anatase TiO₂ co-doped with 4 Sc and 4 Sb on Ti sites per 8 formula units, most stable ordering identified (I4̄m2), optimized at zero stress, undistorted anatase axes labeled so that a ≤ b | PBEsol on r²SCAN+rVV10 geometries (remark: not checked against measurements) | mean Born effective charge of Sb along a: 5.20 e | mean Born effective charge of Sb along b: 5.20 e | mean Born effective charge of Sb along c: 4.37 e | mean Born effective charge of Sc along a: 3.67 e | mean Born effective charge of Sc along b: 3.67 e | mean Born effective charge of Sc along c: 3.73 e
gaseous HfEt, name: ethylhafnium | binary-encounter-Bethe (BEB) theory on Hartree-Fock orbitals with an ωB97M-V threshold (remark: not checked against measurements; its ionization threshold is unsure; Hartree-Fock's electronic state may differ from DFT's) | electron-impact ionization rate coefficient (Maxwellian electrons, kT = 2 eV): 2.3e-15 m³/s | electron-impact ionization rate coefficient (Maxwellian electrons, kT = 3 eV): 9.7e-15 m³/s | electron-impact ionization rate coefficient (Maxwellian electrons, kT = 5 eV): 3.7e-14 m³/s | electron-impact ionization rate coefficient (Maxwellian electrons, kT = 10 eV): 1.2e-13 m³/s
CH₃ adsorbed on the Al/Ni-terminated (110) surface of NiAl precovered with Al at 12.8 nm⁻², 0.94 nm² of surface per periodic cell | r²SCAN+rVV10//rev-vdW-DF2 (remark: the same calculation in rev-vdW-DF2 missed its lab check on clean surfaces; the surface itself rearranges) | adsorption energy (negative if bound): -2.13 eV | change in adsorption energy from the clean surface (positive if weaker): -0.44 eV
HCN(a) → CN(a) + H(a) on the Si-terminated (111) face of CoSi₂ | RPBE//rev-vdW-DF2 | activation barrier from the adsorbed reactant: 1.23 eV | energy of the transition state relative to the gas-phase reactant: 0.52 eV
reaction Ir(C2H4)2(Cp)* → Ir(C2H4)(Cp)* + C2H4* on Ir(111) | RPBE//rev-vdW-DF2 (remark: this method puts whole depositions too far uphill) | reaction energy (each species adsorbed separately): -1.52 eV
bare surface of amorphous Al₂O₃, reaction HfCl4 → HfCl3* + Cl* (dissociative adsorption), calculated in a cell of 1.11 square nanometers | r²SCAN+rVV10 (remark: one patch of a glass that a learned potential made) | change in the cell's outward dipole (with the products adsorbed, from the surface before the step): 0.05 e Å
zinc-blende BP (F4̄3m, #216), cobalt at an interstitial site (Coᵢ) | HSE06 hybrid DFT (remark: a lower state may be missing; this method missed its lab check) | highest stable charge: 1 e
SiF* + H* → HF* + Si* on the Ni-terminated δ-Ni₂Si(100) surface (b < a < c) | harmonic transition-state theory on r²SCAN+rVV10//rev-vdW-DF2 (remark: the same calculation in rev-vdW-DF2 missed its lab check on barriers) | log10 of the forward rate constant in s⁻¹ (200 °C, per site at unit coverages): -6.1 | log10 of the forward rate constant in s⁻¹ (300 °C, per site at unit coverages): -2.8 | log10 of the forward rate constant in s⁻¹ (400 °C, per site at unit coverages): -0.5
hafnon (HfSiO₄), sodium at an interstitial site (Naᵢ) | DD-RSH-CAM (remark: this charge state isn't settled) | distance from the Na atom to its nearest neighbour, O (charge -1): 1.98 Å
amorphous SiO₂ with 4.1 Si-CH₃ groups/nm², I atom (bonded to Hf; one of 4 alike) of intact adsorbed HfI4, areal coverage of 0.69 per square nanometer | r²SCAN ΔSCF on r²SCAN+rVV10 geometries (remark: not checked against measurements; one small patch, and a learned potential made the glass; at best metastable, as a reacted form is lower) | core-level I 3d5/2 binding-energy shift (relative to I bonded to Hf in gaseous HfI4): -2.51 eV | initial-state part of the I 3d5/2 shift (relative to I bonded to Hf in gaseous HfI4): -1.81 eV | final-state (screening) part of the I 3d5/2 shift (relative to I bonded to Hf in gaseous HfI4): -0.70 eV
hydroxylated m-HfO₂(001) at a bridging OH coverage of 7.6 nm⁻², O atom (in ClMoO2; bonded to Mo) of the adsorbed product of the step O-H* + MoO2Cl2 → O-MoO2Cl* + HCl, areal coverage of 0.95 per square nanometer | HSE06 ΔSCF on r²SCAN+rVV10 geometries (remark: its lab check passed, but had no case like this; the product may have lower forms) | core-level O 1s binding energy (from the vacuum level of the adsorbate-free surface, calibrated to one measured line): 535.88 eV | core-level O 1s binding-energy shift (relative to the substrate's own line): 0.57 eV
TiN(100) (clean surface), reaction [C5H4N]* + Ru(chd)(CO)3 → [C5H4N]Ru(chd)(CO)2* + CO (Ru(chd)(CO)3 = tricarbonyl(1,3-cyclohexadiene)ruthenium) at a full inhibitor layer of pyridine (bound by pyridine → C5H4N* + ½ H2; 4.5 per nm²), 1.78 nm² periodic slab, gas held at 10 Pa | transition-state theory on r²SCAN+rVV10 (remark: not checked against measurements; from a constrained structure, not a true saddle; its electronic state is in doubt; with estimated vibrations) | log10 of the prefactor of the reaction from the adsorbed state in s⁻¹ (250 °C): 11.3 | log10 of the rate constant of the reaction from the adsorbed state in s⁻¹ (250 °C): -50.8
alpha-CaF₂, vacancy–oxygen defect pair (VF–OF), charge 0, atom: F with 4 Ca at 2.31 to 2.51 Å, 2.5 Å from the defect | HSE06 ΔSCF on r²SCAN geometries (remark: such values missed their lab check, which had only other elements) | core-level F 1s binding-energy shift (relative to the perfect crystal): 0.29 eV
elementary step Ta(NH₂)F₃* → Ta(NH)F₃* + H* on the N-terminated (101̄1) surface of ε-phase TaN | harmonic transition-state theory on r²SCAN+rVV10//rev-vdW-DF2 (remark: the same calculation in rev-vdW-DF2 missed its lab check on barriers) | log10 of the forward rate constant in s⁻¹ (200 °C): 2.6 | log10 of the forward rate constant in s⁻¹ (300 °C): 4.4 | log10 of the forward rate constant in s⁻¹ (400 °C): 5.7 | log10 of the backward rate constant in s⁻¹ (300 °C, per site at unit coverages): -6.3
near-interfacial V_O in an amorphous HfO₂/In₂O₃ bilayer, both layers amorphous, 5.4 Å into the amorphous HfO2 from interface 1, total charge 0, reaction: the O vacancy + H2 → 2 H on its cations | r2SCAN meta-GGA (remark: one path at one site in one model; may include a change elsewhere in the stack; the reactants have a lower arrangement; only H's modes are counted; not checked against measurements) | zero-point correction to the forward barrier (with hydrogen): -0.029 eV | zero-point correction to the forward barrier (with deuterium): -0.021 eV | zero-point correction to the reverse barrier (with hydrogen): -0.060 eV | zero-point correction to the reverse barrier (with deuterium): -0.043 eV | zero-point correction to the reaction energy (with hydrogen): 0.031 eV | zero-point correction to the reaction energy (with deuterium): 0.022 eV
Al3Ti (I4/mmm), randomly placed Ti vacancies, D022 structure, 3.1 per 100 lattice sites, or 12% of the Ti sites | DFT (PBEsol) | root-mean-square displacement of the atoms from their lattice sites: 0.06 Å | largest principal strain against the perfect crystal at equal volume (in any cell, uncertain by up to 2 points): 0.4 %
Si₂Cl₆(a) → SiCl₂SiCl₃(a) + Cl(a) on the Si-terminated (111) face of NiSi₂ | RPBE//rev-vdW-DF2 (remark: not checked against measurements) | reaction energy (each species adsorbed separately): -0.78 eV
hexagonal GaN, fluorine–boron defect pair (FN–BGa), charge 0, C3v symmetry, atom: the defect's F, with 1 B, 3 N and 3 Ga as neighbours | r2SCAN meta-GGA | on-site force constant (stiffest axis, with all other atoms held): 23.5 eV/Å² | on-site force constant (middle axis, with all other atoms held): 4.82 eV/Å² | on-site force constant (softest axis, with all other atoms held): 4.67 eV/Å²
t-Hf₀.₅Zr₀.₅O₂:Mg (P42/nmc) with 6.25% Mg on the cation sublattice and 3.12% charge-compensating V_O on the O sublattice, coherent with the (001) plane of the polar phase at 0% biaxial strain, in its own most stable orientation, one SQS supercell (Hf₁₅Zr₁₅Mg₂O₆₂) | DFT-LDA (remark: not checked against measurements; the tetragonal cell is distorted, and is tetragonal only on average) | shortest edge of the pseudocubic cell: 5.002 Å | middle edge of the pseudocubic cell: 5.011 Å | longest edge of the pseudocubic cell: 5.167 Å
tetragonal P42/nmc phase of HfO₂ with Mo substituting on 6.25% of the cation sublattice, charge-balanced by vacancies on 3.12% of the cation sites, cell and ions relaxed to zero stress, single Hf₂₉Mo₂O₆₄ SQS cell | r²SCAN+rVV10 (remark: the tetragonal cell is distorted, and is tetragonal only on average) | density: 9.986 g/cm³ | effective polar phonon frequency: 221 cm-1
reaction NO* → N* + O* on Si-terminated ZrSi2(021) (axes c < a < b) | optB88-vdW//rev-vdW-DF2 (remark: the same calculation in rev-vdW-DF2 missed its lab check; the surface itself rearranges; no saddle was found on the path) | energy of the proposed path's top above the adsorbed reactant: 0.21 eV
H₂ dissociation (H₂* → 2 H*) on Mo(110) with 4.5 preadsorbed N(CH₃)₂ per nm², 1.12 nm² of surface per periodic cell | harmonic transition-state theory on r²SCAN+rVV10//rev-vdW-DF2 (remark: the same calculation in rev-vdW-DF2 missed its lab check on clean surfaces' barriers; it may split as it lands; the layer rearranges into a higher form than its reference, and a lower one may exist; no saddle, as the path falls straight to the products) | log10 of the forward rate constant in s⁻¹ (200 °C): 12.1 | log10 of the forward rate constant in s⁻¹ (300 °C): 11.7 | log10 of the forward rate constant in s⁻¹ (400 °C): 11.4
gas-phase dissociative ionization e⁻ + InMe(iBu) → InMe + iBu⁺ (rearranged) + 2 e⁻ | B2GP-PLYP-D3(BJ)//ωB97X-D3(BJ) (remark: not checked against measurements) | thermochemical threshold energy at 0 K: 7.38 eV
the reaction Cu(acac)2* → Cu(acac)* + acac* on Al-terminated θ-CuAl2(001) precovered with 10.9 O per nm², 1.83 nm² cell, acac: acetylacetonate | harmonic transition-state theory on rev-vdW-DF2 (remark: this method missed its lab check on clean surfaces' barriers; the layer has a lower arrangement that the search missed; the surface itself rearranges; counts from the reactant's rearranged layer; the top may be too high, as its layer is in a higher form than the reactant's; only an estimate, as no saddle converged; further bonds break past the saddle) | log10 of the reaction probability per collision from the gas (300 °C, if the layer doesn't block it): 0.0
cubic In₂O₃, nitrogen at an interstitial site (Nᵢ), charge +1, C1 symmetry, atom: the defect's N, with 1 O and 3 In as neighbours | r2SCAN meta-GGA | single-atom (Einstein) wavenumber (stiffest axis, with all other atoms held): 1077 cm-1 | single-atom (Einstein) wavenumber (middle axis, with all other atoms held): 421 cm-1 | single-atom (Einstein) wavenumber (softest axis, with all other atoms held): 270 cm-1
perovskite CaTiO₃ with 2 Ca replaced by La and 2 Ti by Sc in a supercell of 8 formula units, single quasirandom supercell with P1 symmetry at zero stress | r²SCAN+rVV10 (remark: not checked against measurements) | mean bond length of Sc: 2.060 Å | shortest bond of Sc: 1.993 Å | effective coordination number of Sc: 5.9 | largest displacement of Sc from its ideal site: 0.08 Å | largest displacement of O from its ideal site: 0.62 Å
Mg in place of Al paired with O in place of N at the 180° domain wall on (21-30) in wurtzite AlN, an IDB* with a kink every 2½ cells, whose step moves those kinks, charge 0, defect at (0.333, 0.667, 0) and (-0.333, 0.333, 0) of the non-polar parent's cell, one defect per 82 Å² of wall | PBEsol on r²SCAN+rVV10 geometries (remark: not checked against measurements) | binding energy to the wall (positive if they attract): 0.167 eV | size of its energy difference between the two domains: 0.000 eV
low-density amorphous InGaZnO₄ (5.53 g/cm³), O atom (bonded to 1 Ga and 2 Zn; 3.51 Å from the defect) at interstitial H (charge +1; as a hydroxyl; nearest metals Ga at 2.3 Å, Zn at 2.6 Å, Zn at 2.9 Å, Zn at 3.6 Å and Zn at 3.6 Å) | r2SCAN meta-GGA (remark: such values missed their lab check; a learned potential made the glass; includes a lasting rearrangement of the glass) | quadrupole coupling C_Q of ¹⁷O: 3.87 MHz | field-gradient asymmetry η: 0.68
amorphous mixed oxide of indium, gallium and zinc in the atomic proportions 1:3:2, In atom (neighbours O at 2.10, 2.17, 2.23, 2.25, 2.33 and 2.33 Å; nearest metal Zn at 3.27 Å; 5.01 Å from the defect) at an O vacancy (charge +1; the missing O was bonded to 2 Ga and 1 Zn; nearest metals Ga at 1.7 Å, Ga at 1.7 Å, Zn at 2.6 Å, Ga at 3.3 Å and Zn at 3.5 Å) | r2SCAN meta-GGA (remark: a learned potential made the glass; this form is never the stable one in HSE06) | net s spin on the atom (in its PAW sphere): 0.003 electrons | net p spin on the atom (in its PAW sphere): 0.002 electrons | net d spin on the atom (in its PAW sphere): 0.001 electrons
unsupported (101) nanosheet comprising 5 cationic layers of t-ZrO₂ (P42/nmc), hkl in the 3.6 × 3.6 × 5.2 Å cell setting, 5 H₂O/45 Å² adsorbed on each face | PBEsol on r²SCAN+rVV10 geometries (remark: not checked against measurements; some molecules are loosely bound and turn easily; sensitive to the arrangement of H) | magnitude of the difference between its faces' vacuum levels: 1.21 eV
zirconium silicate model compound Si(OH)₃-OZr(OH)₃ undergoing Si–O cleavage by OH⁻ in aqueous medium, 3 additional explicit H₂O, etchant at 1 mol L⁻¹, associative reaction path | PBE0-D3(BJ)/SMD//B3LYP-D4 (remark: this method missed its lab check; in ωB97M-V/SMD it lies below a neighboring minimum, so is no barrier from that side; includes the metal's uptake of water; the metal may hold too few waters; forms with a further bridge, which can be much lower, were left out) | Gibbs energy of the second transition state relative to the separated reactants (H transfer, 25 °C): 10.6 kJ/mol
InGaZnO₄ (R3m) doped with silicon to 4.9×10²⁰ atoms/cm³ (4% of the indium sites), crystalline, Ga and Zn in distinct layers, ordered neutral dopants, lattice constants fixed at pristine r2SCAN values, SOC neglected | LAK on r²SCAN geometries (remark: not checked against measurements) | band velocity relative to the undoped band's (corrected for the array's band folding, at the Fermi surface): 0.99 | spectral weight kept by the unfolded band (at the Fermi surface): 98 % | share of the band on Si (at the Fermi surface): 0.5 % | share of the band on the replaced atom before doping (at the Fermi surface): 1.1 %